Computed values

When an interstitial Sc atom in silicon (total spin moment of 0 μB in the +3 charge state and 1 μB in the +2 charge state) is calculated with r²SCAN (remark: one charge would lose its carrier to a band; such values missed their lab check), the relaxation energy in charge state +3, from the equilibrium geometry of charge state +2 is 0.05 eV, the HR factor, q = +3, starting at the q = +2 geometry is 1.8, the effective harmonic phonon energy of the q = +3 potential energy curve in the +3/+2 configuration coordinate diagram is 30 meV, the relaxation energy in charge state +2, from the equilibrium geometry of charge state +3 is 0.05 eV, the HR factor, q = +2, starting at the q = +3 geometry is 1.7 and the effective harmonic phonon energy of the q = +2 potential energy curve in the +3/+2 configuration coordinate diagram is 30 meV.
When substitutional Ti on the Hf site in baddeleyite-type hafnia (total spin moment of 0 μB in the 0 charge state and 1 μB in the -1 charge state) is calculated with HSE06 (remark: such values missed their lab check), the relaxation energy in charge state 0, from the equilibrium geometry of charge state -1 is 1.01 eV, the HR factor, q = 0, starting at the q = -1 geometry is 17, the effective harmonic phonon energy of the q = 0 potential energy curve in the 0/-1 configuration coordinate diagram is 52 meV, the relaxation energy in charge state -1, from the equilibrium geometry of charge state 0 is 1.04 eV, the HR factor, q = -1, starting at the q = 0 geometry is 19 and the effective harmonic phonon energy of the q = -1 potential energy curve in the 0/-1 configuration coordinate diagram is 50 meV.
We ran HSE06 on a pair made of substitutional C on the Si site and an interstitial H atom in β-silicon nitride (μ_tot(q = 0) = 1 μB, μ_tot(q = -1) = 0 μB, q = -1 in a metastable atomic configuration) (remark: one charge is never the lowest (negative U); it has rearranged away from the named sites; such values missed their lab check) and found that its relaxation energy in charge state 0, from the equilibrium geometry of charge state -1 is 1.57 eV, its HR factor, q = 0, starting at the q = -1 geometry is 25, its effective harmonic phonon energy of the q = 0 potential energy curve in the 0/-1 configuration coordinate diagram is 59 meV, its relaxation energy in charge state -1, from the equilibrium geometry of charge state 0 is 1.08 eV, its HR factor, q = -1, starting at the q = 0 geometry is 14 and its effective harmonic phonon energy of the q = -1 potential energy curve in the 0/-1 configuration coordinate diagram is 71 meV.
We ran DD-r2SCAN on a pair made of substitutional F on the C site and a vacant Si site in 4H-silicon carbide [No. 186] (on a hexagonal C lattice site and a quasi-cubic Si lattice site, total spin moment 1 μB in the 0 charge state and 0 μB in the -1 charge state) (remark: such values missed their lab check) and found that its relaxation energy in charge state 0, from the equilibrium geometry of charge state -1 is 0.38 eV, its HR factor, q = 0, starting at the q = -1 geometry is 5.2, its effective harmonic phonon energy of the q = 0 potential energy curve in the 0/-1 configuration coordinate diagram is 66 meV, its relaxation energy in charge state -1, from the equilibrium geometry of charge state 0 is 0.42 eV, its HR factor, q = -1, starting at the q = 0 geometry is 5.4 and its effective harmonic phonon energy of the q = -1 potential energy curve in the 0/-1 configuration coordinate diagram is 71 meV.
We ran HISS on substitutional Ir on the Si site in low quartz (silica) (total spin moment of 1 μB in the +2 charge state and 0 μB in the +1 charge state) (remark: such values missed their lab check) and found that its relaxation energy in charge state +2, from the equilibrium geometry of charge state +1 is 1.14 eV, its HR factor, q = +2, starting at the q = +1 geometry is 42, its effective harmonic phonon energy of the q = +2 potential energy curve in the +2/+1 configuration coordinate diagram is 20 meV, its relaxation energy in charge state +1, from the equilibrium geometry of charge state +2 is 1.27 eV, its HR factor, q = +1, starting at the q = +2 geometry is 39 and its effective harmonic phonon energy of the q = +1 potential energy curve in the +2/+1 configuration coordinate diagram is 26 meV.